crystal; space group; functional; remark; energy of mixing from AgAuP2O4 and AgAuAs2O4 in the Pm structure [meV/atom]
AuAgAsPO4; Pm; r2SCAN+D3(BJ); doubtful: the cell and its end members may not have kept one structure; 15.30